Calculated properties

r2SCAN meta-GGA run on CoMoNi2Si4W in #5, under 4 GPa finished: distance from cobalt to the furthest atom in its first coordination sphere = 2.525 Å, volume change = -1.949 %